Simulation summary

| compound | space group | functional | result |
|---|---|---|---|
| tetragonal Ba<sub>2</sub>IrO<sub>4</sub> | I4/mmm | DFT (LDA) | DOS near E<sub>F</sub> (about ±0.4 eV) 0.424 states/eV per atom |
| trigonal Nb<sub>6</sub>CN<sub>2</sub> | P312 | DFT-PBE | DOS near E<sub>F</sub> (about ±0.4 eV) 0.384 states/eV per atom; enthalpy of mixing ΔH<sub>mix</sub> from the P-31m end members Nb<sub>2</sub>N and Nb<sub>2</sub>C -21.80 meV atom⁻¹ |